When a Mo atom (bonded to O and 4 Cl, and to Si and Co of the surface) of intact adsorbed MoOCl4 on clean CoSi$_2$(111) surface with Si–Co–Si trilayer termination (coverage 0.91 per nm²) is calculated with RPBE ΔSCF on r2SCAN+rVV10 geometries (remark: its lab check passed, but had no case like this; partly dissociated, with a bond stretched by over 18%; its calibration, in a metal, may not carry over; at best metastable, as a reacted form is lower; about the mean of a spin-split line; less sure for a transition metal in a compound), the binding energy of the Mo 3d5/2 photoemission line (zero at the Fermi level, calibrated using one measured line) is 228.39 eV.
When a surface Mo atom (bonded to 2 O and 10 Mo, and to O of the adsorbate; 1.1 Å below the adsorbate-free surface's top heavy atom) beside intact adsorbed MoOCl4 on O-covered Mo(110) (0.50 ML, threefold sites, 2×1) (coverage 0.89 per nm²) is calculated with RPBE ΔSCF on r2SCAN+rVV10 geometries (remark: its lab check passed, but had no case like this; partly dissociated, with a bond stretched by over 18%; at best metastable, as a reacted form is lower), the binding energy of the Mo 3d5/2 photoemission line (zero at the Fermi level, calibrated using one measured line) is 228.38 eV and the XPS chemical shift of Mo 3d5/2 from the substrate component is 0.49 eV.
When a Mo atom (bonded to 6 F) of intact adsorbed MoF6 on bare Al(111) slab (coverage 0.91 per nm²) is calculated with RPBE ΔSCF on r2SCAN+rVV10 geometries (remark: its lab check passed, but had no case like this; its calibration, in a metal, may not carry over; at best metastable, as a reacted form is lower; about the mean of a spin-split line; less sure for a transition metal in a compound), the binding energy of the Mo 3d5/2 photoemission line (zero at the Fermi level, calibrated using one measured line) is 229.31 eV.
We ran RPBE ΔSCF on r2SCAN+rVV10 geometries on a Mo atom (bonded to 4 N, and to Ru of the surface) of intact adsorbed Mo(NtBu)2(NMe2)2 on bare Ru(0001) slab (coverage 0.63 per nm²) (remark: its lab check passed, but had no case like this; partly dissociated, with a bond stretched by over 18%; its calibration, in a metal, may not carry over; less sure for a transition metal in a compound) and found that its binding energy of the Mo 3d5/2 photoemission line (zero at the Fermi level, calibrated using one measured line) is 228.69 eV.
We ran HSE06 ΔSCF on r2SCAN+rVV10 geometries on a Mo atom (in ClMoO2; bonded to 2 O and Cl, and to 2 O of the surface) of reacted MoO2Cl2 (split into ClMoO2 (on O and Zn) and Cl (on Zn)) on ZnO(10-10) (wurtzite, clean surface) (coverage 0.75 per nm²) (remark: its lab check passed, but had no case like this; its calibration, in a metal, may not carry over; other products may be lower; less sure, as electrons probably drifted into a level that the hole pulls down; functionals disagree widely; less sure for a transition metal in a compound) and found that its Mo 3d5/2 core ionization energy (relative to the vacuum level of the surface with no adsorbate, calibrated using one experimental peak) is 238.08 eV.
We ran r2SCAN ΔSCF on a Mo atom (bonded to 1 C at 1.96 Å, 1 O at 2.22 Å and 6 Mo at 2.58 to 3.31 Å; bonded to the added C; in the electrode's outer plane) at interstitial C (0.3 Å outside the electrode's outer plane) in a stack of amorphous SiO2 between Mo(110) electrodes with 1.8 more O per nm² (remark: atoms' shifts narrowly missed their lab check; one small model of the interface; the stack has a lower, rebuilt form) and found that its Mo 3d5/2 CEBE (zero at E$_F$, scale calibrated to one measured line) is 228.09 eV and its shift in the molybdenum 3d binding energy from its average in the interior of the electrode in the structure without the defect is 0.02 eV.
We ran PBEsol ΔSCF on r2SCAN geometries on a Mo atom (bonded to 1 H at 1.89 Å and 8 Mo at 2.62 to 3.19 Å; bonded to the added H; in the electrode's outer plane) at H on O's site (1.0 Å outside the electrode's outer plane) in a stack of Mo(110)/a-Al$_2$O$_3$/Mo(110) MIM structure with 6.2 added oxygen atoms per nm² (remark: atoms' shifts narrowly missed their lab check; one small model of the interface; the stack has a lower, rebuilt form) and found that its Mo 3d5/2 CEBE (zero at E$_F$, scale calibrated to one measured line) is 228.03 eV, its shift in the molybdenum 3d binding energy from its average in the interior of the electrode in the structure without the defect is -0.09 eV, its Mo 3d ΔBE (initial-state part, ref. mean BE inside the electrode without the defect) is 0.00 eV and its final-state contribution to the Mo 3d core-level shift relative to the mean line inside the electrode without the defect is -0.09 eV.
We ran r2SCAN ΔSCF on r2SCAN+rVV10 geometries on a Mo atom (in Cl2MoO2; bonded to 2 O and 2 Cl, and to Ge of the surface) of reacted MoO2Cl2 (inserted into a surface Ge-Ge bond) on H-terminated Ge(100)-(2×1) (one H per dimer atom) (coverage 0.78 per nm²) (remark: its lab check passed, but had no case like this; its calibration, in a metal, may not carry over; other products may be lower; less sure, as electrons probably drifted into a level that the hole pulls down; less sure for a transition metal in a compound) and found that its Mo 3d5/2 core ionization energy (relative to the vacuum level of the surface with no adsorbate, calibrated using one experimental peak) is 235.63 eV.
When a Mo atom (in ClMoO2; bonded to 2 O and Cl, and to C of the surface) of the adsorbed product of the step C-H* + MoO2Cl2 → C-MoO2Cl* + HCl on diamond(111), with one H on each top C atom (coverage 1.14 per nm²) is calculated with r2SCAN ΔSCF on r2SCAN+rVV10 geometries (remark: its lab check passed, but had no case like this; its calibration, in a metal, may not carry over; the product may have lower forms; less sure, as electrons probably drifted into a level that the hole pulls down; functionals disagree widely; less sure for a transition metal in a compound), the Mo 3d5/2 core ionization energy (relative to the vacuum level of the surface with no adsorbate, calibrated using one experimental peak) is 235.51 eV.